Simulation summary

Within LC-ωPBE, anhydrite (CaSO4) [Cmcm] (+1.6% uniaxial strain along [100], other dimensions held) is found to have a computed smallest direct gap of 14.29 eV.

potassium aluminate [C2, No. 5] was studied in DSH, where its computed smallest direct gap equals 8.061 eV.